At the a fit to the RPA's screening (on r2SCAN's bands) level, Ag2Ga2TeS3 (C2, monoclinic) shows a screening parameter of 1.24 Å⁻¹.
At the a fit to the RPA's screening (on r2SCAN's bands) level, AgGaSnS4 (I-4, tetragonal) shows a screening parameter of 1.23 Å⁻¹.
According to a fit to the RPA's screening (on r2SCAN's bands), ordered Mg0.75Cd0.25Se (P-43m, cubic) has a screening parameter of 1.15 Å⁻¹.
According to a fit to the RPA's screening (on r2SCAN's bands), Bi2Si3O9 (P63/m, hexagonal) has a screening parameter of 1.33 Å⁻¹.
According to a fit to the RPA's screening (on r2SCAN's bands), NaPb2BiO6 (R3) has a screening parameter of 1.28 Å⁻¹.
At the a fit to the RPA's screening (on r2SCAN's bands) level, InSe3 (P1, triclinic) shows a screening parameter of 1.14 Å⁻¹.
At the a fit to the RPA's screening (on r2SCAN's bands) level, Cd3Ta6O11 (P-3m1) shows a screening parameter of 1.38 Å⁻¹.
At the a fit to the RPA's screening (on r2SCAN's bands) level, GaSI (Pca21, orthorhombic) shows a screening parameter of 1.18 Å⁻¹.
At the a fit to the RPA's screening (on r2SCAN's bands) level, Ag2MgSiS4 (I-42m, tetragonal) shows a screening parameter of 1.26 Å⁻¹.
According to a fit to the RPA's screening (on r2SCAN's bands), Ga7Te10 (R32) has a screening parameter of 1.15 Å⁻¹.
According to a fit to the RPA's screening (on r2SCAN's bands), HfGeO4 (I41/a) has a screening parameter of 1.52 Å⁻¹.
At the a fit to the RPA's screening (on r2SCAN's bands) level, chalcopyrite copper gallium telluride (I-42d, tetragonal) shows a screening parameter of 1.17 Å⁻¹.
At the a fit to the RPA's screening (on r2SCAN's bands) level, Mg2ZnAs2 (P3m1, trigonal) shows a screening parameter of 1.20 Å⁻¹.
According to a fit to the RPA's screening (on r2SCAN's bands), GaAl2N3 (Cm, monoclinic) has a screening parameter of 1.40 Å⁻¹.
At the a fit to the RPA's screening (on r2SCAN's bands) level, Ca2Hf3O8 (C2/m, monoclinic) shows a screening parameter of 1.40 Å⁻¹.
At the a fit to the RPA's screening (on r2SCAN's bands) level, cubic barium fluoride shows a screening parameter of 1.39 Å⁻¹.
At the a fit to the RPA's screening (on r2SCAN's bands) level, α-gallium germanium telluride shows a screening parameter of 1.16 Å⁻¹.
According to a fit to the RPA's screening (on r2SCAN's bands), Ag2CdSiTe4 (I-4, tetragonal) has a screening parameter of 1.16 Å⁻¹.
At the a fit to the RPA's screening (on r2SCAN's bands) level, stannite-type silver zinc tin sulfide shows a screening parameter of 1.24 Å⁻¹.
According to a fit to the RPA's screening (on r2SCAN's bands), ZrSn2O6 (P-31m, trigonal) has a screening parameter of 1.44 Å⁻¹.
According to a fit to the RPA's screening (on r2SCAN's bands), Dy3GaO6 (Cmc21, orthorhombic) has a screening parameter of 1.41 Å⁻¹.
At the a fit to the RPA's screening (on r2SCAN's bands) level, Cd4TeSeS2 (I-42m, tetragonal) shows a screening parameter of 1.18 Å⁻¹.
At the a fit to the RPA's screening (on r2SCAN's bands) level, Zn4TeSe3 (R3m) shows a screening parameter of 1.21 Å⁻¹.
At the a fit to the RPA's screening (on r2SCAN's bands) level, Cu2SiS3 (Cmc21, orthorhombic) shows a screening parameter of 1.31 Å⁻¹.